brookite TiO2 with 2 Bi for Ti and 1 O vacancy in 8 formula units, lowest arrangement found, stress-free
functional: PBEsol
remark: the same calculation in r2SCAN+rVV10 missed its lab check; the brookite cell is partly reconstructed; these methods wrongly put other TiO2 phases below rutile; the brookite cell's phonons weren't tested
energy relative to the rutile phase: -92.0 meV per formula unit

anatase TiO2 co-doped with 1 Zn on Ti and 2 F on O sites per 8 formula units, minimum-energy configuration among those examined, at zero applied stress
functional: HSE06 on r²SCAN+rVV10 geometries
remark: the same calculation in r2SCAN+rVV10 missed its lab check; these methods wrongly put other TiO2 phases below rutile
energy relative to the rutile phase: -15.9 meV per formula unit

anatase cell of 16 TiO2 units with 1 Y and 1 Ta occupying Ti positions, minimum-energy configuration among those examined, at zero applied stress
functional: PBEsol
remark: the same calculation in r2SCAN+rVV10 missed its lab check; the rutile cell can't hold a distortion that may lower it; these methods wrongly put other TiO2 phases below rutile
energy relative to the rutile phase: -51.5 meV per formula unit

anatase cell of 8 TiO2 units with 1 Pb and 2 Ta occupying Ti positions, minimum-energy configuration among those examined, at zero applied stress
functional: LDA
remark: the same calculation in r2SCAN+rVV10 missed its lab check; these methods wrongly put other TiO2 phases below rutile
energy relative to the rutile phase: -119.8 meV per formula unit

α-PbO2-type TiO2 with 2 La and 1 Mo both substituting for Ti per 8 formula units, minimum-energy configuration among those examined, at zero applied stress
functional: PBEsol
remark: the same calculation in r2SCAN+rVV10 missed its lab check; the rutile cell is partly reconstructed; the α-PbO2-type cell is partly reconstructed; these methods wrongly put other TiO2 phases below rutile; the α-PbO2-type cell's phonons weren't tested
energy relative to the rutile phase: -208.3 meV per formula unit

TiO2 in the anatase structure with Ti-site substitution of 6 Hf per 8 f.u., 1 SQS cell, stress = 0
functional: PBEsol
remark: the same calculation in r2SCAN+rVV10 missed its lab check; these methods wrongly put other TiO2 phases below rutile
energy relative to the rutile phase: -53.8 meV per formula unit

brookite TiO2 with 1 Al for Ti and 1 Ta for Ti in 8 formula units, minimum-energy configuration among those examined, at zero applied stress
functional: PBEsol
remark: the same calculation in r2SCAN+rVV10 missed its lab check; these methods wrongly put other TiO2 phases below rutile; the brookite cell's phonons weren't tested
energy relative to the rutile phase: -36.9 meV per formula unit

brookite TiO2 with 2 Te for Ti in 8 formula units, one quasi-random cell, stress-free
functional: HSE06 on r²SCAN+rVV10 geometries
remark: the same calculation in r2SCAN+rVV10 missed its lab check; these methods wrongly put other TiO2 phases below rutile; the brookite cell's phonons weren't tested
energy relative to the rutile phase: -60.9 meV per formula unit

Ge-doped brookite TiO2 (1 Ge on Ti sites per 8 f.u.), unstressed
functional: r²SCAN+rVV10
remark: this method missed its lab check; these methods wrongly put other TiO2 phases below rutile; the brookite cell's phonons weren't tested
energy relative to the rutile phase: -2.2 meV per formula unit

α-PbO2-structured TiO2 with 1 Te replacing Ti for every 16 formula units, unstressed
functional: LDA
remark: the same calculation in r2SCAN+rVV10 missed its lab check; these methods wrongly put other TiO2 phases below rutile; the α-PbO2-type cell's phonons weren't tested
energy relative to the rutile phase: -28.5 meV per formula unit

anatase cell of 16 TiO2 units with 1 Sc and 1 Ta occupying Ti positions, minimum-energy configuration among those examined, at zero applied stress
functional: LDA
remark: the same calculation in r2SCAN+rVV10 missed its lab check; these methods wrongly put other TiO2 phases below rutile
energy relative to the rutile phase: -27.8 meV per formula unit

baddeleyite-type TiO2 with 4 Zr for Ti in 8 formula units, 1 SQS cell, stress = 0
functional: r²SCAN+rVV10
remark: not checked against measurements; functionals give different forms of the baddeleyite-type cell; these methods wrongly put other TiO2 phases below rutile; the baddeleyite-type cell's phonons weren't tested
energy relative to the rutile phase: -117.4 meV per formula unit

α-PbO2-type TiO2 with 4 Ga for Ti and 4 Ta for Ti in 8 formula units, lowest arrangement found, stress-free
functional: PBEsol
remark: the same calculation in r2SCAN+rVV10 missed its lab check; these methods wrongly put other TiO2 phases below rutile; the α-PbO2-type cell's phonons weren't tested
energy relative to the rutile phase: -104.0 meV per formula unit

anatase TiO2 co-doped with 1 In on Ti and 1 Cl on O sites per 8 formula units, minimum-energy configuration among those examined, at zero applied stress
functional: PBEsol
remark: the same calculation in r2SCAN+rVV10 missed its lab check; functionals give different forms of the anatase cell; these methods wrongly put other TiO2 phases below rutile
energy relative to the rutile phase: 40.2 meV per formula unit

anatase-type TiO2 containing 1 interstitial H and 1 Ti-site Y for every 8 formula units, minimum-energy configuration among those examined, at zero applied stress
functional: r²SCAN+rVV10
remark: this method missed its lab check; these methods wrongly put other TiO2 phases below rutile
energy relative to the rutile phase: 4.8 meV per formula unit

SnO2 in the anatase structure, unstressed
functional: HSE06 on r²SCAN+rVV10 geometries
remark: the same calculation in r2SCAN+rVV10 missed its lab check
energy relative to the rutile phase: 199.1 meV per formula unit